Computed values

DFT-r2SCAN gives MgCdGe2P4 [No. 82] an average Mg Bader charge of 1.62 e, an average Cd Bader charge of 0.63 e, an average Ge Bader charge of 0.79 e and an average P Bader charge of -0.95 e. DFT-r2SCAN gives Sc3Ag2Au [P4/mmm] a spectral extent of optical hyperbolicity of 0.00 eV and a mean ε2 over 800–2500 nm (interband only, no Drude term) of 17. DFT-r2SCAN gives Mg2Mn3CrS8 [C2/m] an electric field gradient (EFG) Vzz at magnesium nuclei of 0.52 ×10²¹ V/m², a Mg-site field-gradient asymmetry parameter of 0.32, an absolute value of the nuclear quadrupole coupling constant of magnesium of 2.51 MHz, a highest-frequency Mg NQR line of 0.738 MHz, an electric field gradient (EFG) Vzz at chromium nuclei of -1.56 ×10²¹ V/m² and a Cr-site field-gradient asymmetry parameter of 0.18. DFT-HSE06 predicts that KAlSnS4 [I-4] has a calculated Eg (direct) of 4.07 eV, a calculated electronic band gap Eg with SOC included of 4.02 eV and a calculated spin-orbit-corrected direct band-gap energy of 4.06 eV. r2SCAN+rVV10 gives C6H16Cl6N4O4Re [No. 2] a rigidity modulus of 7.9 GPa, a modulus of elasticity in tension of 20.7 GPa, a lateral contraction ratio ν of 0.31, a ρ of 2.38 g/cc, a K of 17.3 GPa and a universal elastic anisotropy index of 3.0. r2SCAN+rVV10 predicts that MnN2S2 [No. 2] has an electron band mass of 1.30 m_0. DFT-r2SCAN predicts that Y2Mn3RuSi4 [P-4m2] has a C11 of 209 GPa, a C12 of 69.8 GPa, a C13 of 68.4 GPa, a C33 of 215 GPa, a C44 of 88.6 GPa and a C66 of 87.5 GPa. DFT-r2SCAN gives Sr2UO2N2 [I4/mmm] an energy spacing of the two uppermost valence bands of 1.15 eV. DFT-r2SCAN predicts that Ti3GaB4 [No. 47] has a B 2p orbital occupancy per atom of 2.6 and an occupied B 2p band center relative to the Fermi level of -5.03 eV. DFT-r2SCAN predicts that Pd8Al2B [No. 12] has an average Pd Bader charge of -0.50 e, an average Al Bader charge of 1.88 e and an average B Bader charge of 0.23 e. DFT-r2SCAN predicts that Y2MgGe2 [P4/mbm] has a bulk modulus of 78 GPa. DFT-r2SCAN gives Nb4Rh5Zn [P4/mmm] an average Bader volume of Nb of 13.5 Å³, an average Bader volume of Rh of 17.4 Å³ and an average Bader volume of Zn of 10.8 Å³.